Formula  Space group  Case  Theory  Remark  Result
monoclinic ZrO₂  P2₁/c  oxygen–silicon defect pair (Oᵢ–Si_Zr), charge +1, spin 1/2, about C1 symmetry, nucleus: O with 1 Si at 1.78 Å and 2 Zr at 2.10 to 2.22 Å, 2.3 Å from the atom with the most spin  HSE06  -  site-projected net spin of p character (PAW sphere) 0.065 electrons
stibnite Sb₂S₃  -  gold interstitial defect  HSE06  a lower state may be missing; this method missed its lab check  lowest thermodynamically stable charge state -1 e
Ru(0001) (clean)  -  band of the W-C stretch of C bonded to O and W (2 modes per cell) at the reacting site before the step W(CO)5* → W(CO)4* + CO* (earlier: W(CO)6 dissociates at its bond to CO), 1.0 nm² supercell  PBEsol  -  mean bond length ⟨r⟩ of the stretching bonds 2.043 Å
the gas-phase dissociation Sb(SMe)3⁻ → Sb(SMe)2 + SMe⁻  -  -  ωB97M-V//ωB97X-D3(BJ)  not checked against measurements  dissociation energy at 0 K 1.37 eV
wurtzite GaN  P6₃mc  zinc–aluminum defect pair (Zn_Ga–Al_Ga), spin-polarized, total moment 1 μB at charge state 0 and 0 μB at charge state -1  HSE06  such values missed their lab check  effective mode energy in charge state 0, one-dimensional 0/-1 configuration coordinate 25 meV; reorganization energy in charge state -1, from the optimized geometry of charge state 0 0.59 eV; Huang–Rhys factor S for relaxation in charge state -1 from the geometry of charge state 0 13; effective mode energy in charge state -1, one-dimensional 0/-1 configuration coordinate 39 meV; PL band width W(0 K) for electron capture by the 0 state 0.43 eV
fluorine-doped In₂O₃ (Ia-3) containing 4.8×10²⁰ cm⁻³ of substitutional F_O (1.04% of that sublattice)  -  periodic charge-neutral doping, pristine r2SCAN lattice constants, SOC not included  LAK on r²SCAN geometries  the same calculation in HSE06 missed its lab check  calculated band gap change of the undoped host at the same electron concentration in a jellium background -0.002 eV; blue shift of the absorption edge of the undoped host at the same electron concentration in jellium 0.820 eV; conductivity effective mass of the undoped host with an equal electron concentration in jellium 0.334 m_0; unscreened plasma frequency of the undoped host with the same number of electrons in a jellium background 1.40 eV
Mo2C  Pbcn  O migration by the interstitial mechanism  r²SCAN+rVV10 on rescaled r²SCAN geometries  not checked against measurements; the lowest interstitial has a host atom off its site, which may take a high barrier to reach; in the undisturbed crystal it would dissolve less, bind to vacancies more strongly and perhaps move faster; reaching this path from the most stable site may cost more  migration energy Em along [001] excluding zero-point energy 0.84 eV; Em along [001] (incl. r2SCAN ZPE) 0.79 eV
initially bare a-HfO₂ with 15.1 HF adsorbed per nm²  -  removal of one surface atom as HfF4(g), surface unit cell of 1.20 nm²  rev-vdW-DF2//r²SCAN+rVV10  not checked against measurements; a rebuilt layer, which a real surface needn't reach; an upper bound; one patch of a glass that a learned potential made  energy of removal at the most favourable site found, using surface ligands where any are needed 3.20 eV
TaB₂  P6/mmm  fluorine hopping between interstitial positions, fastest direction, in the (001) plane, at 1 bar F₂, assuming a dilute solution and no compound formation  PBEsol + harmonic transition-state theory on rescaled r²SCAN geometries and vibrations  not checked against measurements; the real crystal is probably full of vacancies, unlike this ideal one  log₁₀[Φ/(atoms m⁻¹ s⁻¹)] at 100 °C -36.0; log₁₀[Φ/(atoms m⁻¹ s⁻¹)] at 400 °C -12.1; log₁₀[Φ/(atoms m⁻¹ s⁻¹)] at 800 °C -1.0
chlorinated α-Al₂O₃(0001) (5.1 nm⁻² terminal Cl, 5.1 nm⁻² μ-OH)  -  reaction O-H* + SiH(NMe2)3 → O-SiH(NMe2)2* + HNMe2 (first ligand exchange), surface cell area 1.37 nm²  r²SCAN+rVV10  -  ΔZPE(Ea) from an intermediate state -0.06 eV; ΔE_ZPE of the TS with respect to the separated reactants -0.01 eV; zero-point correction to E_ads before reaction 0.00 eV; ΔE_ZPE of the overall reaction, from separated reactants to separated products -0.02 eV
TiTaN₂  I4₁/amd  O at a vacancy trap on the Ti sublattice, O with 1 Ti + 2 Ta + 3 N neighbours  r2SCAN  the real crystal is probably full of vacancies, unlike this ideal one  O vibrational energy ħω (lowest of three modes, frozen host lattice) 65 meV; ħω_2 of O in the frozen host (ω1 ≤ ω2 ≤ ω3) 82 meV; vibrational quantum hν of O in a rigid host (stiffest of three modes) 86 meV
hydroxyl-terminated hexagonal La₂O₃(0001) with a surface OH density of 10.0 nm⁻²  -  surface O atom (bonded to H and 2 La, and to Al of the adsorbate; donating an H bond to O; 0.1 Å above the adsorbate-free surface's top heavy atom) beside the adsorbed product of the step O-H* + AlMe2(OiPr) → O-AlMe(OiPr)* + CH4, adsorbed at a surface density of 0.83 × 10¹⁴ per cm²  r²SCAN ΔSCF on r²SCAN+rVV10 geometries  its lab check passed, but had no case like this; one of several forms of this termination; the surface is metastable, as it has a lower form; the product may have lower forms; a little less sure, as it converged slowly  BE(O 1s) relative to E_vac of the surface prior to adsorption (single-line experimental calibration) 535.19 eV
amorphous In-Ga-Zn-O (In:Ga:Zn = 1:3:2)  -  O atom (bonded to 1 In, 1 Ga and 2 Zn; 3.62 Å from the defect) at interstitial H (charge -1; as H on metal; nearest metals Ga at 1.6 Å, Zn at 1.8 Å, Ga at 3.1 Å, In at 3.2 Å and Ga at 3.3 Å)  LAK on r²SCAN geometries  such values missed their lab check; a learned potential made the glass; usually not the lowest form at this charge  ¹⁷O quadrupolar coupling constant C_Q 2.40 MHz
polar orthorhombic (Pca21) Hf0.5Zr0.5O2 with Ga on 12.5% of the cation sites and compensating vacancies on 3.12% of the O sites  -  clamped to the polar phase's (111) plane at +2% biaxial strain, in its own lowest orientation, one quasi-random Hf14Zr14Ga4O62 cell  r²SCAN+rVV10  not checked against measurements; the polar phase is strongly distorted; the best-oriented polar phase is strongly distorted  relative energy with respect to the ferroelectric Pca2_1 film -1.6 meV per formula unit
wz-ZnO with Zr and compensating vacancies on 4.17% and 4.17% of the cation lattice sites, respectively  -  stress-free, Zn₄₄Zr₂O₄₈ SQS supercell, one configuration  r²SCAN+rVV10  not checked against measurements  static k value perpendicular to the c-axis at fixed strain 9.08; static dielectric tensor component ε33 at fixed strain 10.87
Ir  Fm3̄m  Pt randomly substituted for Ir, concentration of 5.8 per 100 host sites  PBEsol  -  Fermi-level DOS per atom 0.90 states/(eV atom)
wurtzite AlN  P63mc  Zr on Al's site next to interstitial N, charge -1, spin 1/2, about C1 symmetry, nucleus: Al with 5 N at 1.89 to 1.97 Å, 1.89 Å from the atom with the most spin  HSE06  this charge is never the stable one; the isotropic part lacks core polarization  ²⁷Al isotropic hyperfine coupling constant -30.8 MHz; ²⁷Al anisotropic hyperfine constant b (A∥ = a + 2b) 2.26 MHz
interstitial O atom close to the interface of amorphous Al₂O₃ with single-layer MoS₂  -  2.1 Å into the amorphous Al2O3 from interface 1, bonded to 1 Al + 1 O at charge +2, bonded to 2 Al + 1 H at charge -2, Fermi level at the VBM of monolayer MoS2, against O2 molecules  HISS  one site in one model; not checked against measurements  ΔEf, charge state 0 1.32 eV
gaseous IrH(SiHCl2)(EtCp)(CO)  -  -  ωB97X-D3(BJ)  -  molecular dipole moment 5.07 D
reaction Ta(CH₂)* → Ta* + CH₂* on N-terminated ε-TaN(101̄1)  -  -  r²SCAN+rVV10//rev-vdW-DF2  the same calculation in rev-vdW-DF2 missed its lab check  Ea from the adsorbed reactant 0.85 eV
unmodified rhodium (111)  -  ordered monolayer of the thiol C6H6S (R-SH → RS* + ½ H2, R = phenyl), 4.6 molecules per square nanometre, with 2 in the computational cell  optB88-vdW on rev-vdW-DF2 geometries  not checked against measurements  average reaction energy per adsorbate (uncoated surface and gas as reference, negative = favourable) -2.08 eV
SiO₂(101) (α-cristobalite, 4.9 single silanols/nm²)  -  band of the bend of CH bonded to two C and Hf (the 5th highest in wavenumber of 7 such; one mode per cell) at the reacting site after the step O-H* + Hf(MeCp)2Me(OMe) → O-Hf(MeCp)Me(OMe)* + MeCpH, 1.6 nm² supercell  rev-vdW-DF2  not checked against measurements; the product may have lower forms  absolute IR intensity A per cell (E-field perpendicular to the surface) 11 km/mol
amorphous In-Ga-Zn-O (In:Ga:Zn = 2:1:2)  -  O atom (bonded to 1 In, 1 Ga and 2 Zn at 1.83 to 2.32 Å), quenched structure 7, no defects  HSE06 on r²SCAN geometries  such values missed their lab check; a learned potential made the glass  ¹⁷O quadrupolar coupling constant C_Q -4.07 MHz
W  Im3̄m  [01̄1]-oriented step edge, as found on vicinal surfaces inclined toward (100), on the (211) face, mean for W atoms coordinated by 8 atoms within 3.28 Å, non-reconstructed (12 5 5) vicinal with single-height steps separating terraces of width 15.5 Å  PBEsol  -  displacement Δz from the ideal bulk site along the outward normal of the vicinal surface -0.16 Å; mean bond-length relaxation (d − d_bulk)/d_bulk -2.6 %; centre of gravity of the occupied d states referenced to the Fermi energy -2.23 eV
adsorbate-free Ge(100) with buckled Ge-Ge dimers in a p(2×2) arrangement  -  surface Ge atom (bonded to H and 3 Ge; 0.5 Å below the adsorbate-free surface's top heavy atom) beside the adsorbed product of the step H2O → OH* + H* (H2O dissociates at a bond to H), adsorbed at a surface density of 0.78 × 10¹⁴ per cm²  HSE06 ΔSCF on r²SCAN+rVV10 geometries  a 3p hole stands in for the 3d one; the product may have lower forms  BE(Ge 3d5/2) relative to E_vac of the surface prior to adsorption (single-line experimental calibration) 33.84 eV; EB(Ge 3d5/2) − EB(substrate Ge 3d5/2) 0.02 eV
amorphous In-Ga-Zn oxide (In:Ga:Zn = 1:4:1)  -  O atom (bonded to 3 Ga and 1 Zn at 1.85 to 2.17 Å), defect-free, quenched sample 7  r2SCAN  such values missed their lab check; a learned potential made the glass  ¹⁷O quadrupolar coupling constant C_Q -2.39 MHz; quadrupolar asymmetry parameter ηQ 0.47
Co-on-W substitution at the tetragonal-WSi₂(110)/3C-SiC(111) coincidence interface, Si-terminated on the SiC side  -  substitution at the most open W site, coverage one solute per 0.71 nm², 4 and 9 surface cells matched, relative rotation 0.2°, SiC strained -1.7% and -2.5%  r2SCAN  not checked against measurements; an idealized interface, with no sites tried inside the SiC  solute segregation energy, referenced to a substitutional site in bulk WSi₂ (negative values favour segregation) -1.38 eV
gas-phase dissociative ionization e⁻ + Sb(SiMe3)Cl2 → SbCl2 + SiMe3⁺ + 2 e⁻  -  -  CCSD(T)//ωB97X-D3(BJ)  not checked against measurements  thermodynamic threshold energy at 0 K 8.80 eV
Si(100)-(2×1), with one NH2 and one H on each dimer, and every NH2 on the same side of the row  -  etch step (*Si)2(*SiH)Si(NH2) + HBr(g) → (*Si)2(*SiH)SiBr + NH3(g) (HBr replacing NH2), 1.18 nm² cell  HSE06-D3(BJ)//r²SCAN+rVV10  not checked against measurements  net energy change from isolated reactants to isolated products -0.88 eV; reaction energy from separated reactants to adsorbed products -1.12 eV; E_des of the gaseous product 0.24 eV
amorphous Na₂Si₂O₅ network  -  one Ar atom, solute at rest in its lowest-energy site in one amorphous cell, centred 2.82 Å from the nearest atom of the solute-free host, minimum solute–host separation r(Ar–Na) = 2.89 Å  r²SCAN+rVV10  a learned potential made the glass  guest harm. vib. freq. (highest, glass fixed) 130 cm-1; 2nd highest harmonic frequency from the guest-only partial Hessian 110 cm-1; harmonic wavenumber ν̃ of the 3rd highest guest mode in a rigid glass matrix 60 cm-1
CH4 adsorbed on Co(0001), with a full layer of H in fcc hollows  -  coverage 1.19 per nm², intact  r²SCAN+rVV10  -  minimum nonbonded H(ads)···Co(surf) distance 3.45 Å; largest change in d(C–H) from the free to the adsorbed molecule 0.002 Å
the aqueous cleavage of the Ge-Ge bond of Ge(OH)-Ge at a corner of a ten-atom cage cut from germanium and capped with H, as on a (111) face (a cluster model of germanium) by OH⁻  -  3 further explicit waters, etchant at 1 mol/L, direct path with no adduct  ωB97M-V/C-PCM//B3LYP-D4  this method missed its lab check; ωB97M-V's barriers for Ge and SiGe are far above those from measured etch rates  Δ‡G at 25 °C (greatest increase from the reactants or any preceding local minimum) 80.5 kJ/mol; log10 of the pseudo-first-order Eyring rate constant per bond in s⁻¹ at 25 °C and 1 mol/L etchant -1.3